Computed values

With DD-PBE0, we obtain for interstitial H in amorphous In-Ga-Zn oxide (In:Ga:Zn = 1:1:4) (156-atom sample no. 3, Fermi level at the conduction band minimum, against ½H2) (remark: a learned potential made the glass; not checked against measurements) a minimum formation energy among the sites for charge +1 of -0.55 eV, a lowest formation energy over sites at charge -1, considering only hydride configurations at -1 of 0.26 eV and a formation energy of a hydroxyl with two nearby trapped electrons at the most stable site in charge state -1 of 0.13 eV. Calculations on the second intermediate in the aqueous cleavage of the Si-N bond of Si(NH2)2(OH)-NHSiH3 (a cluster model of silicon nitride) by HF (3 further explicit waters, etchant at 1 mol/L, associative path; at this point: adduct) with ωB97M-V/SMD//B3LYP-D4 yield a Wiberg bond index (WBI) for the Si-N bond to the departing group of 0.75, an intrinsic atomic orbital (IAO) charge on the Si center of 1.77 e and a charge of the departing N atom in the intrinsic atomic orbital basis of -1.19 e.